Simulation summary

cubic HfTiMnRu in F4̄3m
functional: r2SCAN
wavelength (dip in reflectance): 610 nm
reflectance (dip in reflectance): 50 %

YPtIn5 in P4/mmm
functional: r2SCAN
electrons per atom (filled shells, Y 4d): 2.4
band centre from the Fermi level (filled shells, Y 4d): -2.62 eV
electrons per atom (filled shells, Pt 5d): 9.0
band centre from the Fermi level (filled shells, Pt 5d): -3.96 eV
electrons per atom (filled shells, In 5s): 1.1
band centre from the Fermi level (filled shells, In 5s): -6.02 eV

monoclinic BeAlH₅ in P2₁
functional: r2SCAN
mean Bader charge (Be): 1.66 e
mean Bader charge (Al): 2.39 e
mean Bader charge (H): -0.81 e

CoAuAl2 in P4/mmm
functional: r2SCAN
states at the Fermi level: 0.17 per eV per atom